Simulation summary

r2SCAN meta-GGA run on ZB gallium arsenide, Sn_Ga–V_Ga center, in the lowest form on its migration path (remark: a rival form or path lies close; this method missed its lab check) finished: lowest eigenvalue of the elastic dipole tensor in charge state -2, with the Fermi level at the VBM (positive for lattice expansion) = -2.8 eV, intermediate principal value of the elastic dipole tensor (positive = expansive) for charge state -2, Fermi level at the VBM = -2.1 eV, largest principal elastic dipole component, q = -2, Fermi level referenced to and set at the VBM (positive sign for lattice dilation) = -1.6 eV
DD-r2SCAN run on zincite (zinc oxide), Cu_Zn, in its lowest form at each charge (remark: not checked against measurements) finished: lowest eigenvalue of the elastic dipole tensor in charge state +1, with the Fermi level at the VBM (positive for lattice expansion) = -1.3 eV, intermediate principal value of the elastic dipole tensor (positive = expansive) for charge state +1, Fermi level at the VBM = -0.1 eV, largest principal elastic dipole component, q = +1, Fermi level referenced to and set at the VBM (positive sign for lattice dilation) = 3.2 eV
DD-r2SCAN run on hexagonal gallium nitride, Fe_Ga, in its lowest form at each charge (remark: not checked against measurements) finished: lowest eigenvalue of the elastic dipole tensor in charge state -1, with the Fermi level at the VBM (positive for lattice expansion) = 2.7 eV, intermediate principal value of the elastic dipole tensor (positive = expansive) for charge state -1, Fermi level at the VBM = 3.9 eV, largest principal elastic dipole component, q = -1, Fermi level referenced to and set at the VBM (positive sign for lattice dilation) = 5.8 eV
r2SCAN meta-GGA run on IGZO in P2/m, monoclinic, Ag_i, with its cations ordered, in the lowest form on its migration path (remark: a rival form or path lies close; not checked against measurements) finished: lowest eigenvalue of the elastic dipole tensor in charge state +1, with the Fermi level at the VBM (positive for lattice expansion) = 18.3 eV, intermediate principal value of the elastic dipole tensor (positive = expansive) for charge state +1, Fermi level at the VBM = 19.4 eV, largest principal elastic dipole component, q = +1, Fermi level referenced to and set at the VBM (positive sign for lattice dilation) = 32.1 eV
DD-r2SCAN run on beta-gallium oxide in C2/m, monoclinic, C_O–H_i center, in its lowest form at each charge (remark: not checked against measurements) finished: lowest eigenvalue of the elastic dipole tensor in charge state +1, with the Fermi level at the VBM (positive for lattice expansion) = -0.7 eV, intermediate principal value of the elastic dipole tensor (positive = expansive) for charge state +1, Fermi level at the VBM = 12.6 eV, largest principal elastic dipole component, q = +1, Fermi level referenced to and set at the VBM (positive sign for lattice dilation) = 15.5 eV
DD-r2SCAN run on 4H-silicon carbide in P63mc, hexagonal, F_C–N_C center, in its lowest form at each charge (remark: not checked against measurements) finished: lowest principal elastic dipole moment at charge 0 (positive sign: defect expands the lattice) = -9.5 eV, intermediate eigenvalue of the elastic dipole tensor in charge state 0 (positive for lattice expansion) = 5.9 eV, largest principal value of the elastic dipole tensor in charge state 0 (positive for lattice expansion) = 26.9 eV
HSE06 hybrid DFT run on cubic gallium phosphide, N_P–V_P center, in its lowest form at each charge (remark: not checked against measurements) finished: lowest eigenvalue of the elastic dipole tensor in charge state +3, with the Fermi level at the VBM (positive for lattice expansion) = -2.7 eV, intermediate principal value of the elastic dipole tensor (positive = expansive) for charge state +3, Fermi level at the VBM = -1.5 eV, largest principal elastic dipole component, q = +3, Fermi level referenced to and set at the VBM (positive sign for lattice dilation) = 3.3 eV
r2SCAN meta-GGA run on wurtzite AlN in P63mc, interstitial H next to interstitial H, in its lowest form at each charge (remark: not checked against measurements) finished: lowest principal elastic dipole moment at charge 0 (positive sign: defect expands the lattice) = 5.9 eV, intermediate eigenvalue of the elastic dipole tensor in charge state 0 (positive for lattice expansion) = 5.9 eV, largest principal value of the elastic dipole tensor in charge state 0 (positive for lattice expansion) = 6.4 eV